DFT results

- gas-phase dissociative electron attachment e⁻ + In(OMe) → In⁻ + OCH3: CCSD(T)//ωB97X-D3(BJ) (remark: not checked against measurements; an atom's spin-orbit lowering may be too small) thermochemical threshold energy at 0 K 3.17 eV
- gas-phase ion-pair formation e⁻ + InMe → In⁺ + CH3⁻ + e⁻: B2GP-PLYP-D3(BJ)//ωB97X-D3(BJ) (remark: not checked against measurements) thermochemical threshold energy at 0 K 7.95 eV
- gas-phase dissociative ionization e⁻ + MeNH2 → NHMe⁺ (rearranged) + H + 2 e⁻, parent molecule: methylamine: CCSD(T)//ωB97X-D3(BJ) thermochemical threshold energy at 0 K 10.16 eV
- Ge(GeH3) + H⁻ channel of DEA to gaseous GeH(GeH3): PBE0-D3(BJ)//ωB97X-D3(BJ) (remark: not checked against measurements) thermochemical threshold energy at 0 K 2.20 eV
- the gas-phase dissociative electron attachment e⁻ + MoH2Cl2 → MoH2Cl + Cl⁻: CCSD(T)//ωB97X-D3(BJ) (remark: not checked against measurements) thermochemical threshold energy at 0 K 0.45 eV
- the gas-phase dissociative electron attachment e⁻ + InBr2I → InBr2 + I⁻: PBE0-D3(BJ)//ωB97X-D3(BJ) (remark: not checked against measurements) thermochemical threshold energy at 0 K -0.40 eV
- SF4Cl + F⁺ + 2e⁻ channel in the electron ionization of gas-phase SF5Cl: ωB97M-V//ωB97X-D3(BJ) (remark: not checked against measurements) thermochemical threshold energy at 0 K 21.36 eV
- gas-phase dissociative electron attachment e⁻ + Zr(OMe)4(CO) → Zr(OMe)3(CO) + OCH3⁻: B2GP-PLYP-D3(BJ)//ωB97X-D3(BJ) (remark: not checked against measurements) thermochemical threshold energy at 0 K 2.97 eV
- gas-phase dissociative electron attachment e⁻ + RuCpMe → RuMe + Cp⁻: B2GP-PLYP-D3(BJ)//ωB97X-D3(BJ) (remark: not checked against measurements) thermochemical threshold energy at 0 K 2.34 eV
- e + POCl → O + PCl+ + 2e (dissociative ionization, gas phase): ωB97M-V//ωB97X-D3(BJ) (remark: not checked against measurements) thermochemical threshold energy at 0 K 15.65 eV
- gas-phase dissociative electron attachment e⁻ + SiMe2(SMe) → SiMe2⁻ + SMe: r2SCAN-D4//ωB97X-D3(BJ) (remark: not checked against measurements) thermochemical threshold energy at 0 K 2.27 eV
- gas-phase dissociative ionization e⁻ + SiEtF2 → SiEtF⁺ + F + 2 e⁻: ωB97M-V//ωB97X-D3(BJ) (remark: not checked against measurements) thermochemical threshold energy at 0 K 13.56 eV